Calculated properties

We ran r2SCAN on ordered Hf0.25Zr0.5Ti0.25N in Pmm2, no. 25 and found that its atomic volume is 11.3 A^3/atom. We ran MACE-MPA-0+D3(BJ) (machine-learned potential) on CdZnMgO3 in P1, no. 1 and found that its VRH shear modulus G is 30.67 GPa, its Young's modulus E in the Hill approximation is 84.20 GPa, its ω_max(Γ) of the simulation cell is 523.7 cm^-1, its ΔE_mix vs. Cc MgZn2O3 and Cc MgCd2O3 is 6.613 meV atom⁻¹, its νH is 0.373 and its longitudinal acoustic velocity (polycrystalline average) is 5.399 km/s. We ran LDA on Bi2SnZn in R3m, no. 160 and found that its bulk modulus B is 42 GPa. We ran r2SCAN on Cu3Ni4 in R3, no. 146 and found that its atomic volume is 10.9 A^3/atom. When BaSiSe3 in C2/m is calculated with HSE06, the atomic volume is 29.4 A^3/atom. We ran r2SCAN on Al2Mg3Se6 in R3, no. 146 and found that its atomic volume is 26.5 A^3/atom. When AuRb2Cl in Cmcm, no. 63 (uniaxially strained by +1.2% along [010]) is calculated with PBEsol, the atomic volume is 35.7 A^3/atom. When Zr2VSe2S4 in C2/m, no. 12 is calculated with HSE06+D3(BJ) (remark: doubtful: the cell isn't fully relaxed), the computed band gap is 0.33 eV. We ran rVV10 on SnGeBi2Se5 in R3m, no. 160 and found that its stiffness matrix element C44 is 7.62 GPa and its νH is 0.341. When Co3Si in Pm-3m, no. 221 (biaxial ε∥ = +0.75%, (111) plane) is calculated with PBEsol, the computed band gap is 0.00 eV. In the lab, unstrained Co3Si (phase not stated) shows a band gap of 0 eV (metallic, no gap). When ZrMnCu2Te4 in Fmm2, no. 42 is calculated with HSE06, the formation energy from the elements is -0.54 eV/atom. When Ba2SiS4 in Ama2 is calculated with PBEsol, the lowest zone-center optical phonon frequency (negative if imaginary) is 37.58 cm^-1, the mean clamped-ion dielectric constant is 4.893 and the orientationally averaged refractive index in the long-wavelength limit is 2.212. We ran PET-MAD-S 1.6 (machine-learned potential) on Al3LaC3 in P63/mmc, no. 194 and found that its lowest zone-center optical phonon frequency (negative if imaginary) is -88.17 cm^-1. We ran MEAM (force field) on NiCo3Cr in Cm, no. 8 and found that its VRH shear modulus G is 66.22 GPa, its Young's modulus E in the Hill approximation is 178.5 GPa, its ω_max(Γ) of the simulation cell is 289.2 cm^-1, its ΔE_mix vs. I4/m CrCo4 and I4/m CrNi4 is -6.555 meV atom⁻¹, its νH is 0.347 and its longitudinal acoustic velocity (polycrystalline average) is 5.744 km/s. We ran r2SCAN+SOC on AlTi2HfB in P4/mmm, no. 123 and found that its N(E) within ~0.2 eV of EF is 0.538 states/eV per atom. We ran MS2 on AlGa2HgBa in I-4m2, no. 119 (remark: doubtful: it includes the strain energy of another functional's geometry) and found that its formation energy from the elements is -0.43 eV/atom.